Simulation summary

crystal, symmetry, functional, remark, mean electron effective mass [electron masses]
HgMg3Te4, "Pmm2, no. 25", WC, -, 0.13
InAlSe2, Pnma, hybrid DFT (HSE06), -, 0.28
VPO5, P4/nmm, HSE06+D3, -, 2.10
PtSe2Br2, "C2/m, no. 12", optB88-vdW, doubtful, 1.28